We ran DFT-r2SCAN on ZrTaIr6 (P4/mmm) and found that its average Bader volume per Zr atom is 10.8 Å3, its average Bader volume per Ta atom is 11.1 Å3 and its average Bader volume per Ir atom is 16.5 Å3.
We ran DFT-r2SCAN on MnTa3 (No. 123) and found that its average Bader volume per Ta atom is 16.8 Å3 and its average Bader volume per Mn atom is 14.3 Å3.
We ran DFT-r2SCAN on In4Pd6Ba (No. 187) and found that its average Bader volume per Ba atom is 25.3 Å3, its average Bader volume per Pd atom is 20.5 Å3 and its average Bader volume per In atom is 18.2 Å3.
When Sn2GaV2 (No. 64) is calculated with DFT-r2SCAN, the average Bader volume per V atom is 12.4 Å3, the average Bader volume per Ga atom is 17.0 Å3 and the average Bader volume per Sn atom is 23.6 Å3.
We ran r²SCAN+U+rVV10 on NaSnVCl6 (P-31c) and found that its average Bader volume per Na atom is 8.7 Å3, its average Bader volume per Sn atom is 22.5 Å3, its average Bader volume per V atom is 9.4 Å3 and its average Bader volume per Cl atom is 30.5 Å3.
We ran DFT-r2SCAN on InNi21B20 (No. 221) and found that its average Bader volume per Ni atom is 10.0 Å3, its average Bader volume per In atom is 18.5 Å3 and its average Bader volume per B atom is 6.6 Å3.
When In4CuRh3 (No. 139) is calculated with DFT-r2SCAN, the average Bader volume per Rh atom is 18.4 Å3, the average Bader volume per Cu atom is 14.0 Å3 and the average Bader volume per In atom is 15.8 Å3.
When Nb3Y2Si4 (No. 14) is calculated with DFT-r2SCAN, the average Bader volume per Y atom is 14.8 Å3, the average Bader volume per Nb atom is 16.4 Å3 and the average Bader volume per Si atom is 20.9 Å3.